Simulation summary

Task: estimate the HSE06 result for an In vacancy near the interface of pseudomorphic In0.5Ga0.5As on InP(001) (0.8 Å into the InP from interface 1, at a site bonded to 2 As + 2 P) (remark: one site in one model; one charge is only metastable; the defect moves or rebonds away from this site; not converged with the cell's size; this method missed its lab check; includes rebonding).
Answer: vertical transition level relative to the valence band maximum of In0.5Ga0.5As, q = 0 → +1 0.35 eV, lattice relaxation energy following the vertical 0 → +1 transition 0.46 eV and total mass-weighted displacement, +1/0 29.5 amu^½ Å

Task: estimate the HSE06 result for a near-interface indium vacancy in the Al2O3/As-terminated In0.5Ga0.5As(001) stack (2.3 Å into the In0.5Ga0.5As from interface 2, the lower As-terminated (001) face of In0.5Ga0.5As against Al2O3, at a site bonded to 4 As) (remark: one site in one model; one charge is only metastable; the defect moves or rebonds away from this site; this method missed its lab check).
Answer: vertical transition level relative to the valence band maximum of In0.5Ga0.5As, q = 0 → +1 0.37 eV, lattice relaxation energy following the vertical 0 → +1 transition 0.49 eV and total mass-weighted displacement, +1/0 6.9 amu^½ Å